Calculations on N on O's site in amorphous InGaZnO4 of low density (5.24 g/cm³) (at an O site originally bonded to Zn at 2.00 Å, In at 2.04 Å, In at 2.05 Å) with DD-PBE0 (remark: a learned potential made the glass; not checked against measurements, and a related check on crystals missed; a single hole may be bound too weakly; one site in one model) yield a transition level below conduction band (+1/0) of 1.04 eV, a transition level below conduction band (0/-1) of 1.30 eV, a transition level above valence band (+1/0) of 2.63 eV and a transition level above valence band (0/-1) of 2.37 eV.
With r2SCAN+rVV10, we obtain for a bilayer of α-In2Se3-type Ga2S3 (fourfold side up) on α-In2Se3-type Ga2S3 (fourfold side down) in AbBcA BcAaB stacking (sites labeled bottom to top, uppercase for anions and lowercase for cations) (remark: not checked against measurements) a valence band maximum relative to the vacuum above (at 0.31 of the way from Γ to M) of -5.545 eV, a share of the valence band maximum on layer 1 from the bottom of 50 %, a share of the valence band maximum on layer 2 from the bottom of 50 %, a conduction band minimum relative to the vacuum above (at 0.92 of the way from Γ to M) of -3.428 eV, a share of the conduction band minimum on layer 1 from the bottom of 50 % and a share of the conduction band minimum on layer 2 from the bottom of 50 %.
With ωB97X-D3(BJ), we obtain for gaseous GaCl3(NH3)⁺ (doublet, cation of: amminetrichlorogallium) a highest Hirshfeld spin population on one Cl atom of 0.50 and a Hirshfeld spin population on the ammine ligand of 0.00.
With transition-state theory with Eckart tunneling on r2SCAN-D4//ωB97X-D3(BJ), we obtain for the gas-phase reaction MoO2Br2 + Si(OH)(NH2)3 → MoO(OSi(NH2)3)(OH)Br2 (second reactant: a molecular model of a silanol on nitride; surface modeled: silicon nitride) (remark: not checked against measurements; another of the model's groups binds in the highest saddle, which may lie too low; part of the path wasn't followed, so the barrier may be higher) a log10 of the rate constant in cm³ molecule⁻¹ s⁻¹ (100 °C, high-pressure limit) of -17.9, a log10 of the rate constant in cm³ molecule⁻¹ s⁻¹ (200 °C, high-pressure limit) of -17.8, a log10 of the rate constant in cm³ molecule⁻¹ s⁻¹ (300 °C, high-pressure limit) of -17.7 and a log10 of the rate constant in cm³ molecule⁻¹ s⁻¹ (400 °C, high-pressure limit) of -17.6.
With LC-ωPBE-D3(BJ)/SMD//B3LYP-D4 with no outer waters, we obtain for the aqueous conversion of [Sn(NH3)3(H2O)2]²⁺ (roughly square pyramidal, singlet) to [Sn(NH3)3(H2O)]²⁺ (seesaw, singlet) (balanced with H2O(l)) (remark: not checked against measurements) a standard Gibbs energy change at 25 °C of -7.5 kJ/mol.
Calculations on the band of the skeletal bend at Mo bonded to three N and O (mixed with the skeletal bend at C bonded to three C and N; the lower in wavenumber of 2 such; 2 modes per cell) at the reacting site after the step O-H* + Mo(NtBu)2(NMe2)2 → O-Mo(NtBu)2(NMe2)* + HNMe2 on Q³ α-cristobalite SiO2(101) surface (4.9 SiOH nm⁻²) (cell covering 1.6 square nanometres) with DFT-PBEsol (remark: not checked against measurements; the product may have lower forms; less sure, as it couples to atoms that were held; rough, from few k-points) yield an infrared intensity (per cell, summed over both in-plane directions) of 8.3 km/mol.
With DFT-r2SCAN, we obtain for Cl on O's site next to N on O's site in α-Al2O3 [R-3c] (charge 0, C1 symmetry, local vibrational mode: the only one) (remark: its lab check passed, but had no case like this) a harmonic wavenumber of 932 cm-1 and a harmonic wavenumber (¹⁵N in place of ¹⁴N at the defect's N) of 910 cm-1.
With r2SCAN-D4//ωB97X-D3(BJ), we obtain for electron-impact cracking of GeF2 gas to GeF⁺ + F + 2e⁻ (remark: not checked against measurements) a thermochemical threshold energy at 0 K of 13.28 eV.
With DFT-r2SCAN, we obtain for O grain-boundary diffusion in fcc Rh along the Σ5 (310)[001] symmetric tilt boundary (remark: this method missed its lab check) an activation energy including any defect formation (along [001]) of 0.69 eV, an activation energy including any defect formation (along [1-30]) of 0.71 eV, an activation energy in the easiest direction minus the bulk's of -0.84 eV and an activation energy in the easiest direction minus the bulk's, plus the segregation energy of -2.18 eV.
With PBE0-D3(BJ), we obtain for the gas-phase reaction ZnMe(NHtBu) → ZnMe(NH2) + Me2C=CH2 a magnitude of the transition state's imaginary frequency of 1063 cm-1, a C-H distance in the transition state (breaking bond) of 1.707 Å, a N-C distance in the transition state (breaking bond) of 1.580 Å and a N-H distance in the transition state (forming bond) of 1.137 Å.
Calculations on a single Ru adatom at an A step (with a square microfacet) of Ni(111) with RPBE yield an energy at the step's foot relative to the terrace of -1.041 eV.
With rev-vdW-DF2, we obtain for Br substituting for one Al atom at a depth of 5.3 Å in Al-terminated Al3Ta(110) a height of Br above the clean surface's top atoms of -5.25 Å, a displacement of Br from the lattice site of 0.09 Å, a distance from Br to the nearest Al of 2.81 Å, a distance from Br to the nearest Ta of 2.83 Å, a Bader charge of Br of -0.87 e and a largest displacement of a host atom of 0.20 Å.
With PBEsol at r2SCAN's lattice, we obtain for C_O–Sr_Hf in monoclinic HfO2 [No. 14] (net charge -1, oxygen site of coordination number 3, defect symmetry C1) a bond length C-O (at the defect) of 1.454 Å.
With CCSD(T)//ωB97X-D3(BJ), we obtain for the dissociative (e,2e) reaction of gas-phase FSO3H leading to neutral OSFO2 and the H⁺ ion (parent molecule: fluorosulfonic acid) (remark: not checked against measurements) a thermochemical threshold energy at 0 K of 18.33 eV.
With DFT-r2SCAN, we obtain for a regular Si-O bond near the interface of SiO2 on Si0.5Ge0.5(001) strained to Si (0.6 Å into the Si0.5Ge0.5 from interface 1, total charge 0, reaction: Si-O + H2 → Si-H + H-O) (remark: one path at one site in one model; not checked against measurements) a reverse barrier of 0.67 eV.
With DFT-r2SCAN, we obtain for a Zn atom (bonded to 5 O at 1.99 to 2.38 Å) in amorphous oxide of In and Zn in the atomic ratio 1:1 (defect-free, melt-quenched sample 3) (remark: such values missed their lab check; a learned potential made the glass) a quadrupole coupling C_Q of ⁶⁷Zn of -13.3 MHz and a field-gradient asymmetry η of 0.47.
Calculations on the reaction GeH4(g) + H* → GeH3* + H2(g) (exchange with a surface group; the molecule's Ge atom gives one of its own H atoms to the leaving group, and takes the surface's) at a surface Si atom on H-terminated Si(001)-(2×1) under −1.5% in-plane strain (cell cross-section 2.29 nm² parallel to the surface) with RPBE//r2SCAN+rVV10 (remark: not checked against measurements) yield an adsorption energy before reaction (negative if bound) of 0.18 eV, a reaction energy (from the separated reactants to the separated products) of -0.08 eV, a reaction energy (from the separated reactants to the adsorbed products, before desorption) of -0.09 eV and a desorption energy of the gaseous product of 0.00 eV.
With ωB97M-V//ωB97X-D3(BJ), we obtain for gaseous SiH2FCl (name: chlorofluorosilane) (remark: the ion is at best metastable) an adiabatic electron affinity of -0.21 eV.
With rev-vdW-DF2, we obtain for the reaction SiH2N(C(CH3)(NCH3))(CH3)* → SiHN(C(CH3)(NCH3))(CH3)* + H* on Ir(111) (remark: this method missed its lab check; the saddle is mainly another motion than the bond's breaking) an activation barrier from the adsorbed reactant of 0.02 eV.
Calculations on an O atom (neighbours Zn at 2.07 Å (which has 4 O), In at 2.09 Å (6 O), In at 2.11 Å (6 O), In at 2.20 Å (5 O); 2.5 Å from the defect) at interstitial H (charge -1; as H on metal; nearest metals Zn at 1.7 Å, In at 2.0 Å, In at 3.0 Å, Zn at 3.1 Å and In at 3.5 Å) in amorphous multicomponent oxide with In, Ga and Zn cations in a mole ratio of 5:1:3 with LAK on r2SCAN geometries (remark: such values missed their lab check; a learned potential made the glass; usually not the lowest form at this charge) yield a quadrupole coupling C_Q of ¹⁷O of 1.50 MHz and a field-gradient asymmetry η of 0.85.
Calculations on an isolated pair of neutral P and Pb atoms (lowest electronic state found, spin-unrestricted) with scalar-relativistic MP2 (remark: unlike r2SCAN's) yield a net number of unpaired spins (0.5 Å apart) of 1.
With PBE0-D3(BJ)//ωB97X-D3(BJ), we obtain for the gas-phase dissociation MoCl(OMe) → Mo(OMe) + Cl (remark: not checked against measurements) a bond dissociation energy at 0 K of 4.28 eV.
With r2SCAN+rVV10, we obtain for TaCl5 on a β-Si3N4(0001) substrate with NH2 and NH areal densities of 6.0 and 6.0 nm⁻², respectively (non-dissociative adsorption, θ = 0.67 nm⁻²) (remark: a bond of the surface opens) a shortest bond from adsorbate Ta to surface N of 2.01 Å, a shortest hydrogen bond (N-H···Cl, from the surface's H to the acceptor) of 2.14 Å and a largest change in Ta-Cl bond length on adsorption of 0.130 Å.
Calculations on the gas-phase protolysis TaCl5 + (CH3)3CNH2 → Ta((CH3)3CNH)Cl4 + HCl with ωB97X-D3(BJ) yield a reaction entropy at 298 K and 1 bar of -19.3 J/(mol K) and a zero-point contribution to the reaction enthalpy of -13.0 kJ/mol.
With r2SCAN+rVV10, we obtain for one Cu atom on free-standing monolayer 1T-PtSe2 with one Pt vacancy (where it lands from below) (remark: this method missed its lab check) a height above the sheet's mid-plane of -1.24 Å.
Calculations on the aqueous cleavage of the Si-N bond of Si(NH2)2F-NHSiH3 (a cluster model of silicon nitride) by water (helped by H3PO4) (3 further explicit waters, etchant at 1 mol/L, associative path) with PBE0-D3(BJ)/SMD//B3LYP-D4 (remark: this method missed its lab check; probably overstates the barrier, as another protonated group would leave first; ωB97M-V's Si-N barriers are far below those from measured etch rates) yield a Gibbs energy barrier at 25 °C (largest rise from the reactants or any minimum reached first, even off the path) of 95.2 kJ/mol and a log10 of the Eyring rate per bond in s⁻¹ (25 °C, 1 mol/L of etchant) of -3.9.
Calculations on an O atom (neighbours Ga at 1.83 Å (which has 4 O), Ga at 1.86 Å (5 O), Zn at 2.11 Å (5 O); 3.39 Å from the defect) at an O vacancy (charge 0; the missing O was bonded to 2 In and 2 Zn; nearest metals In at 2.0 Å, In at 2.2 Å, Zn at 2.6 Å, Zn at 3.1 Å and In at 3.7 Å) in amorphous multicomponent oxide with In, Ga and Zn cations in a mole ratio of 2:1:2 with HSE06 ΔSCF on r2SCAN geometries (remark: not checked against measurements; a learned potential made the glass; it may ionize in a larger cell) yield a core-level O 1s binding-energy shift (relative to its element's mean in the defect-free film) of -0.16 eV.
With DFT (LDA), we obtain for wz-AlN:Ca,Hf with 8.33% Ca and 8.33% Hf as percentages of all cation sites ((0001) thin film under +2% biaxial strain, one quasirandom Al40Ca4Hf4N48 supercell) (remark: not checked against measurements) a lattice constant a of 3.249 Å and a lattice constant c of 4.905 Å.
With ωB97M-V//ωB97X-D3(BJ), we obtain for the gas-phase dissociative electron attachment e⁻ + La(iPr-fmd) → La + iPr-fmd⁻ (iPr-fmd: N,N'-diisopropylformamidinato) (remark: not checked against measurements; a ground state's spin is unsure; an atom's spin-orbit lowering may be too small) a thermochemical threshold energy at 0 K of 2.54 eV.
With RPBE ΔSCF on r2SCAN+rVV10 geometries, we obtain for a Hf atom (bonded to 4 Cl, and to N of the surface) of intact adsorbed HfCl4 on bare TiN(100) (coverage 0.86 per nm²) (remark: not checked against measurements; less sure for a transition metal in a compound) a core-level Hf 4f7/2 binding-energy shift (relative to Hf bonded to 4 Cl in gaseous HfCl4, after adding the adsorbate-free surface's work function) of -5.46 eV.
With ωB97M-V//ωB97X-D3(BJ), we obtain for gaseous ScCl3(C2H4) (name: trichloro(ethylene)scandium) a C 2p share of the extra electron's orbital in the relaxed anion of 58 %, a Sc 3d share of the extra electron's orbital in the relaxed anion of 21 %, a Cl 3p share of the extra electron's orbital in the relaxed anion of 6 %, a share of the extra electron's orbital in the relaxed anion that lies outside the free atoms' occupied shells of 12 % and a root-mean-square radius of the extra electron's orbital in the relaxed anion of 1.8 Å.
Calculations on interstitial H in rhombohedral BaTiO3 [R3m] with DFT-HSE06 (remark: a lower state may be missing; the host's gap is unsure; not checked against measurements) yield a transition level above valence band (+1/0) of 3.54 eV and a transition level below conduction band (+1/0) of 0.75 eV.